Computed values

Calculations on a film with its surfaces parallel to the (0001) planes of Ru-Co compound Ru2Co5 (approximately 14 Å thick, {111} in cubic notation, with copper replacing the outermost ruthenium) with PBEsol yield a total magnetic moment per atom of 1.2 μB/atom.
Calculations on a film with its surfaces parallel to the (11-20) planes of CuFeSb (copper iron antimonide) (≈8 Å thick, Cu → Ag substitution at the outermost Cu sites) with HSE06 yield a total magnetic moment per atom of 1.0 μB/atom.
With PBEsol, we obtain for YbMn2Ge2 [I4/mmm] a total magnetic moment per atom of 0.8 μB/atom.
With r2SCAN, we obtain for monoclinic CsVS2 (cesium vanadium sulfide) [No. 15] a total magnetic moment per atom of 0.0 μB/atom.
Calculations on a (001) slab of tetragonal VNbO4 (vanadium niobium oxide) [No. 88] (5.1-Å-thick slab) with PBEsol yield a total magnetic moment per atom of 0.3 μB/atom.
Calculations on cubic Mg-Nb-Co compound MgNbCo2(110) [No. 225] (4.2-Å-thick slab) with r²SCAN+rVV10 yield a total magnetic moment per atom of 0.3 μB/atom.
With optPBE-vdW, we obtain for hexagonal Fe-Ir-Ga compound FeIrGa(10-10) [No. 189] (10.3-Å-thick slab) a total magnetic moment per atom of 1.0 μB/atom.
With r2SCAN, we obtain for the (110) surface of DyAg2In [Fm-3m] (4.9 Å film) a total magnetic moment per atom of 1.2 μB/atom.